Relaxed structures from a DFT study of C on Si's site near the interface of SiO2 on the polar faces of 4H-SiC

They can include metastable forms and reference structures, such as a clean host or a free molecule. Learned potentials proposed many of the starting structures, and made any amorphous part.

A periodic cell (C92H8O63Si119, charge -1, net moment 1 μB), relaxed in r2SCAN:
282
Lattice="11.0972 0 0 -0.4268 11.089 0 -0.8096 0.6209 25.9901" pbc="T T T"
C 4.063 4.651 0.531
C 4.923 1.642 0.649
C 7.948 1.061 0.733
C 1.879 2.407 0.739
C 9.228 6.041 0.725
C 6.153 6.872 0.694
C 3.162 7.638 0.661
C 8.272 9.038 0.692
C 10.832 0.144 0.757
C 9.995 3.069 0.797
C 7.024 3.904 0.786
C 0.175 8.314 0.804
C 5.291 9.827 0.784
C 2.3 10.571 0.75
C 1.069 5.377 0.997
Si 3.615 2.914 1.232
Si 2.782 5.878 1.236
Si 6.588 2.19 1.349
Si 0.597 3.645 1.309
Si 5.739 5.141 1.301
Si 7.88 7.307 1.301
Si 4.873 8.096 1.334
Si 7.026 10.339 1.257
Si 1.444 0.689 1.363
Si 8.743 4.333 1.368
Si -0.206 6.59 1.41
Si 1.883 8.832 1.351
Si 9.978 9.524 1.362
Si 4.017 11.053 1.355
Si 9.621 1.395 1.483
C 6.586 2.164 3.241
C 3.614 2.91 3.167
C 0.616 3.619 3.248
C 5.731 5.126 3.208
C 2.787 5.866 3.191
C 7.881 7.324 3.209
C 4.88 8.084 3.225
C 1.898 8.819 3.242
C 7.029 10.325 3.187
C 4.025 11.046 3.241
C 1.461 0.683 3.254
C 9.593 1.403 3.329
C 8.734 4.374 3.256
C -0.238 6.598 3.294
C 9.992 9.54 3.254
Si 5.303 3.4 3.843
Si 2.331 4.139 3.82
Si 7.443 5.605 3.847
Si 6.596 8.579 3.82
Si 6.164 0.44 3.855
Si 3.175 1.191 3.852
Si 0.204 1.918 3.907
Si 8.295 2.65 3.881
Si 10.448 4.859 3.876
Si 4.463 6.356 3.853
Si 1.49 7.08 3.854
Si 9.578 7.819 3.881
Si 3.603 9.316 3.865
Si 0.61 10.042 3.875
Si 8.721 10.769 3.89
C 2.337 4.131 5.744
C 6.588 8.572 5.734
C 6.162 0.424 5.757
C 3.176 1.18 5.764
C 0.194 1.905 5.796
C 8.29 2.642 5.772
C 5.306 3.39 5.753
C 10.438 4.858 5.771
C 7.44 5.606 5.75
C 4.46 6.355 5.756
C 1.486 7.082 5.759
C 9.575 7.82 5.775
C 3.602 9.31 5.768
C 0.614 10.039 5.779
C 8.716 10.765 5.78
Si 1.472 0.677 6.403
Si 9.572 1.405 6.384
Si 6.579 2.146 6.378
Si 3.605 2.9 6.39
Si 0.632 3.636 6.381
Si 8.725 4.37 6.372
Si 5.729 5.119 6.371
Si 2.758 5.851 6.386
Si -0.225 6.587 6.371
Si 7.86 7.336 6.365
Si 4.884 8.077 6.378
Si 1.899 8.806 6.392
Si 10.002 9.541 6.399
Si 7.01 10.285 6.393
Si 4.029 11.033 6.392
C 7.853 7.337 8.249
C 1.47 0.675 8.302
C 9.568 1.396 8.266
C 6.573 2.131 8.27
C 3.605 2.889 8.297
C 0.635 3.632 8.269
C 8.723 4.362 8.259
C 5.721 5.114 8.26
C 2.751 5.846 8.293
C -0.223 6.586 8.257
C 4.88 8.072 8.28
C 1.898 8.803 8.29
C 10.002 9.541 8.292
C 7.005 10.284 8.294
C 4.025 11.026 8.297
Si 6.985 3.861 8.85
Si 9.153 6.117 8.837
Si 7.865 0.921 8.923
Si 4.873 1.656 8.948
Si 1.9 2.405 8.934
Si 10.03 3.111 8.86
Si 4.025 4.612 8.929
Si 1.043 5.35 8.919
Si 6.155 6.835 8.9
Si 3.179 7.57 8.926
Si 0.188 8.305 8.909
Si 8.287 9.05 8.911
Si 5.3 9.789 8.933
Si 2.321 10.528 8.925
Si -0.674 11.271 8.917
C 10.038 3.094 10.727
C 6.973 3.847 10.705
C 9.149 6.118 10.691
C 7.866 0.921 10.841
C 1.895 2.408 10.848
C 4.025 4.607 10.843
C 1.039 5.341 10.835
C 6.153 6.829 10.803
C 3.18 7.567 10.838
C 0.18 8.295 10.806
C 8.282 9.045 10.812
C 5.296 9.784 10.844
C 2.314 10.524 10.819
C -0.68 11.274 10.815
C 4.868 1.649 10.885
Si 8.72 4.353 11.121
Si 1.459 0.673 11.43
Si 5.758 5.09 11.408
Si -0.27 6.56 11.412
Si 7.868 7.298 11.404
Si 1.883 8.798 11.436
Si 10 9.542 11.412
Si 9.574 1.424 11.47
Si 6.593 2.161 11.468
Si 3.588 2.897 11.519
Si 0.591 3.619 11.473
Si 2.751 5.842 11.472
Si 4.888 8.059 11.481
Si 7.007 10.278 11.458
Si 4.006 10.997 11.498
C 8.723 4.332 12.848
C 1.46 0.669 13.292
C 5.799 5.073 13.293
C -0.301 6.527 13.316
C 7.885 7.265 13.303
C 1.862 8.79 13.314
C 9.999 9.552 13.285
C 6.604 2.169 13.407
C 0.549 3.617 13.432
C 2.767 5.851 13.383
C 4.902 8.048 13.43
C 7.004 10.273 13.352
C 3.999 10.973 13.425
C 9.568 1.445 13.457
C 3.566 2.91 13.492
Si 7.621 5.432 13.822
Si 8.34 2.873 13.907
Si 10.18 4.787 13.875
Si 4.538 6.291 13.949
Si 1.404 7.066 13.917
Si 9.58 7.808 13.866
Si 0.599 10.036 13.908
Si 6.149 0.419 13.986
Si 3.141 1.135 14.001
Si 0.21 1.864 14.022
Si 5.332 3.404 13.987
Si 6.646 8.519 13.985
Si 8.712 10.768 13.958
Si 2.23 4.186 14.065
Si 3.538 9.207 14.06
C 8.704 4.402 15.174
H 1.239 7.14 15.364
O 9.524 7.933 15.498
O 6.018 0.413 15.602
O 2.925 0.999 15.636
O 5.496 3.613 15.62
O 4.775 6.152 15.58
O 6.971 8.548 15.62
O 0.641 10.191 15.557
O 8.716 10.501 15.592
O 0.41 1.641 15.686
O 1.971 4.461 15.683
O 3.302 8.928 15.68
Si 8.47 8.988 16.158
Si 1.496 0.514 16.268
H 8.683 4.442 16.261
Si 5.166 4.901 16.549
H 10.364 1.738 17.099
Si 2.375 5.107 17.123
O 2.418 6.723 17.108
Si 3.043 8.223 17.138
Si 6.18 0.717 17.167
O 7.404 1.756 17.325
O 3.858 4.547 17.43
O 6.253 5.267 17.68
O 8.74 8.909 17.724
O 4.841 1.415 17.774
O 4.497 8.161 17.826
O 9.971 1.475 17.943
O 6.05 10.37 17.873
O 1.151 11.44 17.874
O 2.036 9.06 18.091
O 1.474 4.56 18.346
Si 8.567 2.094 18.399
O 8.682 3.712 18.553
O 8.925 6.412 18.703
Si 5.556 9.037 18.661
Si 8.364 7.919 18.947
O 6.75 8.015 19.035
Si 1.43 10.263 18.997
Si 4.528 2.189 19.172
O 2.975 2.604 19.314
Si 5.867 5.006 19.277
O 5.486 3.445 19.411
Si 8.684 5.018 19.52
Si 1.841 3.689 19.685
O 8.125 1.342 19.763
H 4.806 5.887 19.755
O 0.069 9.9 19.785
O 4.861 9.537 20.018
O 0.492 2.937 20.172
O 7.208 5.198 20.162
O 2.496 10.631 20.179
O 4.94 1.139 20.32
O 9.008 8.494 20.29
O 9.784 4.79 20.669
Si 4.038 10.738 20.703
O 2.343 4.659 20.91
Si 10.043 9.561 20.915
Si 8.631 1.067 21.272
Si -0.544 3.504 21.306
O 9.203 10.882 21.33
O 9.489 2.372 21.698
O 0.813 6.563 21.9
O 7.306 0.861 22.189
O -0.424 8.851 22.224
Si 1.545 5.164 22.254
O 4.468 10.648 22.26
O 0.398 4.029 22.521
Si -0.054 7.446 22.955
Si 5.585 11.517 23.081
O 9.648 6.648 23.334
O 2.468 5.472 23.547
O 5.217 1.613 23.796
O 8.515 4.63 24.139
O 4.068 3.703 24.247
O 0.992 7.776 24.177
O 2.658 1.518 24.349
O 9.7 2.15 24.323
O 5.033 6.002 24.301
O 3.843 8.158 24.288
O 6.621 8.282 24.279
O 2.204 10.024 24.298
O 8.653 10.471 24.326
O 6.109 10.677 24.34
O -0.054 11.359 24.321
C 9.457 5.827 24.486
Si 3.644 5.181 24.631
Si 4.073 2.202 24.754
Si 5.269 7.526 24.814
Si 2.325 8.489 24.79
Si 7.292 9.701 24.834
Si 10 0.648 24.878
Si 1.448 11.305 24.892
Si 8.729 3.272 25.035
O -0.558 5.37 24.953
O 7.41 2.193 25.337
O 8.587 6.736 25.266
H 1.001 3.029 25.632
H 6.245 4.522 25.681
H -0.654 8.886 25.699
H 4.435 10.443 25.681

A periodic cell (C92H8O63Si119, charge -2), relaxed in r2SCAN:
282
Lattice="11.0972 0 0 -0.4268 11.089 0 -0.8096 0.6209 25.9901" pbc="T T T"
C 4.053 4.624 0.541
C 4.929 1.636 0.675
C 9.971 3.086 0.718
C 1.04 5.357 0.741
C 9.207 6.082 0.743
C 6.136 6.852 0.723
C 3.171 7.636 0.675
C 8.303 9.033 0.673
C 10.857 0.158 0.788
C 7.957 0.987 0.787
C 1.883 2.4 0.754
C 7.026 3.889 0.78
C 0.217 8.328 0.842
C 5.313 9.808 0.803
C 2.318 10.579 0.785
Si 3.612 2.902 1.246
Si 0.592 3.682 1.233
Si 2.702 5.841 1.181
Si 6.609 2.167 1.347
Si 8.748 4.322 1.344
Si 5.729 5.116 1.302
Si 7.862 7.333 1.282
Si 7.056 10.301 1.278
Si 1.452 0.695 1.389
Si -0.137 6.552 1.357
Si 4.874 8.081 1.353
Si 1.909 8.839 1.379
Si 9.997 9.531 1.364
Si 4.041 11.043 1.369
Si 9.635 1.417 1.467
C 6.598 2.155 3.249
C 3.619 2.902 3.18
C 0.615 3.622 3.22
C 8.738 4.374 3.245
C 5.733 5.113 3.213
C 2.786 5.86 3.173
C 7.888 7.318 3.202
C 4.887 8.077 3.244
C 7.041 10.302 3.21
C 1.474 0.683 3.278
C 9.607 1.411 3.33
C -0.23 6.593 3.264
C 1.916 8.819 3.267
C 10.004 9.54 3.263
C 4.041 11.039 3.258
Si 5.311 3.39 3.842
Si 2.327 4.14 3.799
Si 7.448 5.6 3.834
Si 4.456 6.344 3.841
Si 1.497 7.07 3.839
Si 6.606 8.568 3.829
Si 6.181 0.43 3.857
Si 3.187 1.186 3.858
Si 0.212 1.929 3.897
Si 8.308 2.65 3.873
Si 10.456 4.857 3.852
Si 9.591 7.812 3.861
Si 3.616 9.311 3.878
Si 0.62 10.041 3.88
Si 8.734 10.771 3.884
C 2.34 4.129 5.74
C 7.445 5.604 5.747
C 6.597 8.566 5.745
C 6.173 0.421 5.765
C 3.187 1.177 5.774
C 0.202 1.908 5.797
C 8.297 2.643 5.773
C 5.312 3.386 5.757
C 10.443 4.858 5.762
C 4.463 6.35 5.756
C 1.49 7.08 5.756
C 9.582 7.817 5.769
C 3.612 9.308 5.782
C 0.621 10.038 5.787
C 8.726 10.767 5.783
Si 1.478 0.678 6.399
Si 9.581 1.407 6.377
Si 6.588 2.145 6.374
Si 3.609 2.9 6.383
Si 0.637 3.637 6.371
Si 8.732 4.37 6.362
Si 5.735 5.117 6.362
Si 2.762 5.848 6.375
Si -0.22 6.584 6.359
Si 7.869 7.332 6.359
Si 4.891 8.07 6.377
Si 1.906 8.802 6.388
Si 10.008 9.539 6.392
Si 7.02 10.282 6.39
Si 4.039 11.032 6.393
C 1.475 0.677 8.304
C 9.573 1.398 8.266
C 6.579 2.132 8.272
C 3.61 2.891 8.298
C 0.639 3.635 8.268
C 8.728 4.363 8.258
C 5.727 5.115 8.26
C 2.756 5.847 8.291
C -0.218 6.587 8.254
C 7.86 7.336 8.25
C 4.886 8.07 8.284
C 1.903 8.802 8.292
C 10.007 9.541 8.292
C 7.012 10.284 8.297
C 4.032 11.027 8.303
Si 6.991 3.862 8.845
Si 9.159 6.118 8.833
Si 7.871 0.922 8.918
Si 4.879 1.658 8.944
Si 1.904 2.408 8.927
Si 10.035 3.112 8.854
Si 4.03 4.614 8.922
Si 1.048 5.352 8.912
Si 6.162 6.835 8.896
Si 3.184 7.57 8.921
Si 0.192 8.305 8.904
Si 8.293 9.05 8.908
Si 5.306 9.79 8.93
Si 2.326 10.528 8.921
Si -0.669 11.272 8.911
C 10.041 3.097 10.726
C 6.977 3.85 10.705
C 9.154 6.121 10.691
C 7.869 0.924 10.842
C 1.899 2.412 10.845
C 4.029 4.612 10.842
C 1.042 5.346 10.834
C 6.158 6.832 10.803
C 3.184 7.57 10.838
C 0.184 8.298 10.806
C 8.286 9.048 10.814
C 5.301 9.787 10.845
C 2.318 10.527 10.819
C -0.677 11.276 10.814
C 4.871 1.653 10.886
Si 8.724 4.356 11.118
Si 1.462 0.678 11.422
Si 5.762 5.094 11.404
Si -0.266 6.563 11.409
Si 7.873 7.301 11.402
Si 1.887 8.802 11.431
Si 10.003 9.545 11.409
Si 9.577 1.426 11.464
Si 6.597 2.165 11.464
Si 3.591 2.903 11.513
Si 0.594 3.624 11.466
Si 2.754 5.845 11.467
Si 4.892 8.062 11.476
Si 7.011 10.282 11.456
Si 4.011 11 11.492
C 8.725 4.338 12.846
C 1.462 0.677 13.285
C 5.802 5.08 13.292
C -0.298 6.533 13.317
C 7.888 7.27 13.305
C 1.865 8.796 13.312
C 10.002 9.557 13.286
C 6.606 2.175 13.407
C 0.55 3.624 13.427
C 2.768 5.857 13.381
C 4.905 8.053 13.428
C 7.006 10.279 13.354
C 4.003 10.979 13.422
C 9.569 1.449 13.455
C 3.567 2.919 13.488
Si 7.623 5.437 13.821
Si 8.342 2.878 13.904
Si 10.182 4.792 13.872
Si 4.538 6.296 13.945
Si 1.407 7.073 13.914
Si 9.583 7.814 13.867
Si 0.603 10.044 13.903
Si 6.151 0.426 13.987
Si 3.145 1.144 13.988
Si 0.21 1.872 14.012
Si 5.333 3.411 13.984
Si 6.647 8.524 13.984
Si 8.715 10.773 13.958
Si 2.228 4.194 14.064
Si 3.541 9.214 14.054
C 8.707 4.406 15.174
H 1.245 7.151 15.361
O 9.524 7.939 15.501
O 6.02 0.429 15.604
O 2.93 1.018 15.622
O 5.493 3.621 15.619
O 4.764 6.157 15.578
O 6.97 8.553 15.62
O 0.647 10.207 15.552
O 8.718 10.505 15.594
O 0.407 1.657 15.677
O 1.952 4.479 15.681
O 3.308 8.934 15.675
Si 1.501 0.537 16.249
Si 8.468 8.992 16.161
H 8.686 4.445 16.261
Si 5.151 4.905 16.547
H 10.336 1.75 17.114
Si 2.358 5.119 17.126
O 2.416 6.736 17.116
Si 3.048 8.235 17.133
Si 6.163 0.741 17.171
O 7.387 1.777 17.34
O 3.838 4.546 17.419
O 6.227 5.281 17.684
O 8.729 8.911 17.729
O 4.817 1.441 17.76
O 4.504 8.168 17.818
O 6.031 10.393 17.879
O 1.172 11.481 17.851
O 9.949 1.493 17.962
O 2.044 9.089 18.075
Si 8.544 2.11 18.427
O 1.456 4.582 18.354
O 8.66 3.73 18.576
O 8.893 6.42 18.72
Si 5.539 9.062 18.67
Si 8.353 7.933 18.962
Si 1.427 10.298 18.966
O 6.742 8.058 19.068
Si 4.486 2.204 19.163
O 2.927 2.61 19.304
Si 5.826 5.023 19.28
O 5.435 3.466 19.407
Si 8.641 5.031 19.547
Si 1.802 3.701 19.697
H 4.762 5.911 19.739
O 0.022 9.961 19.679
O 8.092 1.369 19.785
O 4.811 9.554 20.006
O 0.441 2.988 20.2
O 7.159 5.223 20.166
O 2.455 10.644 20.182
O 4.9 1.151 20.299
O 9.034 8.494 20.297
O 9.725 4.818 20.712
Si 4.003 10.758 20.71
O 2.333 4.648 20.926
Si 10.046 9.626 20.851
Si 8.583 1.081 21.307
O 9.168 10.894 21.299
Si -0.602 3.533 21.355
O 9.473 2.364 21.72
O 0.858 6.586 21.867
O -0.282 8.962 22.113
O 7.248 0.843 22.183
Si 1.543 5.16 22.269
O 4.417 10.663 22.255
O 0.35 4.086 22.55
Si 0.151 7.619 22.877
Si 5.592 11.413 23.135
O 9.953 6.751 23.52
O 2.435 5.426 23.579
O 7.968 4.175 23.927
O 5.228 1.45 23.952
O 1.138 7.889 24.104
O 4.103 3.661 24.226
O 6.146 10.399 24.221
O 4.973 5.98 24.32
O 6.643 8.104 24.338
O 3.895 8.202 24.288
O 8.542 10.768 24.312
O 2.624 1.571 24.382
O 9.83 2.238 24.375
C 9.155 7.247 24.429
O 8.965 8.487 24.414
O 2.302 10.107 24.35
O -0.044 11.314 24.366
Si 3.631 5.121 24.655
Si 4.079 2.176 24.791
Si 5.258 7.485 24.846
Si 2.421 8.572 24.831
Si 7.476 9.562 24.768
Si 10.023 0.734 24.907
Si 8.574 3.179 24.925
Si 1.455 11.337 24.933
O 8.668 6.41 25.268
O 7.469 1.925 25.392
H 1.025 2.989 25.647
H 6.29 4.493 25.67
H -0.547 8.974 25.743
H 4.491 10.427 25.698

A periodic cell (C92H8O63Si119, charge -2), relaxed in r2SCAN:
282
Lattice="11.0972 0 0 -0.4268 11.089 0 -0.8096 0.6209 25.9901" pbc="T T T"
C 4.039 4.66 0.513
C 3.176 7.687 0.532
C 0.988 5.417 0.618
C 4.921 1.66 0.676
C 1.86 2.433 0.745
C 9.93 3.086 0.705
C 10.828 0.184 0.78
C 7.917 1 0.838
C 6.985 3.889 0.786
C 6.145 6.88 0.758
C 0.188 8.415 0.815
C 8.269 9.063 0.767
C 5.3 9.855 0.836
C 2.308 10.64 0.77
C 9.069 6.107 0.902
Si 2.738 5.92 1.131
Si 3.6 2.929 1.232
Si 0.535 3.659 1.231
Si 10.774 6.662 1.198
Si 8.703 4.355 1.327
Si 5.726 5.141 1.305
Si 4.867 8.115 1.328
Si 1.895 8.884 1.307
Si 1.428 0.725 1.384
Si 6.581 2.19 1.378
Si 7.833 7.355 1.413
Si 9.978 9.57 1.399
Si 7.024 10.332 1.358
Si 4.024 11.084 1.382
Si 9.603 1.435 1.477
C 2.746 5.896 3.102
C 3.6 2.934 3.168
C 0.592 3.674 3.179
C 8.708 4.394 3.25
C 5.709 5.139 3.214
C -0.223 6.633 3.226
C 4.86 8.106 3.229
C 1.907 8.852 3.219
C 1.452 0.718 3.27
C 9.585 1.437 3.338
C 6.573 2.183 3.272
C 7.845 7.363 3.293
C 9.987 9.572 3.283
C 7.015 10.331 3.262
C 4.02 11.074 3.267
Si 5.29 3.419 3.849
Si 2.307 4.173 3.771
Si 10.428 4.916 3.822
Si 4.431 6.374 3.817
Si 1.464 7.112 3.807
Si 6.156 0.462 3.883
Si 3.165 1.217 3.857
Si 0.189 1.963 3.885
Si 8.287 2.681 3.885
Si 7.427 5.623 3.853
Si 9.587 7.829 3.865
Si 6.572 8.598 3.872
Si 3.592 9.339 3.866
Si 0.609 10.066 3.868
Si 8.717 10.798 3.909
C 2.323 4.158 5.716
C 10.429 4.883 5.747
C 4.44 6.371 5.738
C 1.484 7.107 5.738
C 6.154 0.446 5.782
C 3.17 1.203 5.771
C 0.189 1.938 5.785
C 8.282 2.661 5.782
C 5.294 3.409 5.761
C 7.426 5.62 5.761
C 9.574 7.837 5.775
C 6.57 8.591 5.774
C 3.595 9.332 5.774
C 0.613 10.06 5.779
C 8.713 10.787 5.8
Si 1.464 0.702 6.393
Si 9.568 1.429 6.382
Si 6.573 2.168 6.383
Si 3.591 2.926 6.378
Si 0.621 3.666 6.361
Si 8.721 4.39 6.362
Si 5.716 5.138 6.363
Si 2.744 5.874 6.366
Si -0.227 6.605 6.351
Si 7.856 7.351 6.363
Si 4.867 8.091 6.381
Si 1.894 8.822 6.383
Si 10 9.556 6.394
Si 7.003 10.305 6.406
Si 4.021 11.053 6.396
C 1.463 0.691 8.3
C 9.567 1.413 8.27
C 6.569 2.148 8.277
C 3.597 2.907 8.294
C 0.631 3.65 8.261
C 8.722 4.377 8.259
C 5.714 5.131 8.259
C 2.746 5.86 8.285
C -0.224 6.6 8.25
C 7.852 7.35 8.254
C 4.871 8.082 8.286
C 1.893 8.816 8.29
C 10 9.554 8.295
C 7.002 10.3 8.308
C 4.019 11.04 8.304
Si 6.983 3.878 8.845
Si 9.153 6.13 8.832
Si 7.864 0.937 8.925
Si 4.868 1.672 8.944
Si 1.894 2.42 8.925
Si 10.028 3.126 8.855
Si 4.019 4.627 8.921
Si 1.04 5.364 8.909
Si 6.153 6.848 8.897
Si 3.173 7.582 8.922
Si 0.185 8.316 8.904
Si 8.286 9.062 8.911
Si 5.295 9.802 8.933
Si 2.315 10.541 8.921
Si -0.677 11.284 8.914
C 10.04 3.101 10.728
C 6.974 3.857 10.705
C 9.152 6.125 10.691
C 7.867 0.93 10.847
C 1.895 2.416 10.845
C 4.025 4.616 10.841
C 1.041 5.348 10.832
C 6.154 6.837 10.803
C 3.18 7.575 10.838
C 0.182 8.302 10.807
C 8.285 9.052 10.815
C 5.297 9.792 10.848
C 2.312 10.532 10.819
C -0.68 11.281 10.818
C 4.867 1.658 10.885
Si 8.722 4.36 11.119
Si 1.459 0.681 11.428
Si 5.759 5.098 11.404
Si -0.267 6.565 11.407
Si 7.871 7.304 11.4
Si 1.885 8.805 11.434
Si 10.001 9.548 11.412
Si 9.576 1.43 11.472
Si 6.594 2.169 11.466
Si 3.588 2.905 11.514
Si 0.591 3.626 11.468
Si 2.752 5.849 11.467
Si 4.889 8.065 11.479
Si 7.011 10.284 11.459
Si 4.006 11.004 11.493
C 8.727 4.332 12.848
C 1.463 0.672 13.293
C 5.804 5.074 13.29
C -0.294 6.527 13.313
C 7.891 7.265 13.3
C 1.869 8.792 13.316
C 10.004 9.553 13.289
C 6.607 2.169 13.408
C 0.552 3.618 13.432
C 2.772 5.855 13.38
C 4.909 8.049 13.43
C 7.011 10.271 13.356
C 4.002 10.976 13.421
C 9.572 1.443 13.47
C 3.57 2.912 13.488
Si 7.625 5.433 13.82
Si 8.344 2.873 13.909
Si 10.185 4.788 13.872
Si 4.544 6.291 13.946
Si 1.409 7.067 13.915
Si 9.587 7.806 13.862
Si 0.605 10.037 13.907
Si 6.153 0.415 13.981
Si 3.146 1.137 13.999
Si 0.215 1.865 14.027
Si 5.336 3.405 13.984
Si 6.654 8.515 13.987
Si 8.717 10.761 13.973
Si 2.236 4.188 14.055
Si 3.547 9.208 14.059
C 8.708 4.404 15.175
H 1.245 7.143 15.361
O 9.538 7.915 15.494
O 6.021 0.383 15.595
O 2.933 0.998 15.636
O 5.504 3.609 15.618
O 4.79 6.15 15.578
O 6.984 8.524 15.623
O 0.652 10.187 15.557
O 8.722 10.473 15.608
O 0.422 1.639 15.692
O 1.981 4.46 15.671
O 3.331 8.926 15.684
Si 8.482 8.955 16.173
Si 1.508 0.507 16.272
H 8.688 4.444 16.262
Si 5.18 4.898 16.547
H 10.365 1.702 17.108
Si 2.388 5.105 17.109
O 2.436 6.72 17.097
Si 3.087 8.208 17.138
Si 6.197 0.653 17.163
O 7.404 1.705 17.327
O 3.868 4.545 17.419
O 6.266 5.255 17.682
O 8.766 8.827 17.737
O 4.851 1.318 17.785
O 4.546 8.11 17.82
O 6.103 10.301 17.84
O 9.965 1.378 17.926
O 1.166 11.413 17.875
O 2.091 9.048 18.098
O 1.48 4.55 18.317
Si 8.568 1.986 18.419
O 8.679 3.601 18.602
O 8.93 6.309 18.709
Si 5.601 8.992 18.662
Si 8.412 7.832 18.969
Si 1.459 10.241 19
O 6.798 7.989 19.089
Si 4.532 2.137 19.158
O 2.978 2.56 19.241
Si 5.876 4.959 19.276
O 5.492 3.396 19.357
Si 1.835 3.632 19.628
Si 8.688 4.923 19.551
O 8.13 1.16 19.741
H 4.813 5.833 19.762
O 0.1 9.857 19.783
O 0.473 2.862 20.036
O 4.873 9.53 19.982
O 7.208 5.134 20.17
O 2.51 10.607 20.191
O 4.929 1.126 20.341
O 9.134 8.342 20.303
O 9.786 4.677 20.696
Si 4.058 10.711 20.711
O 2.335 4.57 20.875
Si -0.98 9.454 20.939
Si -0.534 3.349 21.24
Si 8.627 0.914 21.268
O 9.186 10.709 21.36
O 9.529 2.2 21.612
O 0.73 6.344 21.961
O 7.3 0.772 22.181
O -0.246 8.783 22.23
Si 1.53 4.958 22.26
O 4.496 10.58 22.251
O 0.471 3.745 22.433
Si 0.577 7.592 22.964
Si 5.609 11.415 23.121
O 2.074 8.019 23.379
O 2.451 5.222 23.556
O 5.178 1.454 23.862
O 7.85 4.209 24.023
O 9.606 2.081 24.287
O 4.345 3.747 24.307
O 4.869 6.198 24.26
O 2.362 10.287 24.343
O 6.207 10.535 24.305
O -0.017 11.422 24.34
O 2.623 1.744 24.395
O 6.877 8.147 24.403
O 4.302 8.649 24.43
O 8.76 10.396 24.391
O -0.26 4.987 24.52
O 0.007 7.209 24.457
Si 3.674 5.158 24.633
Si 2.717 8.756 24.67
Si 4.131 2.242 24.784
Si 10.011 0.655 24.901
Si 8.487 3.147 24.926
Si 5.426 7.582 24.894
Si 7.407 9.636 24.905
Si 1.474 11.48 24.927
C -0.059 6.01 25.121
O 7.374 1.906 25.429
H 0.998 3.028 25.638
H 6.266 4.481 25.676
O 8.995 7.088 25.691
H -0.656 9.061 25.712
H 4.519 10.518 25.737
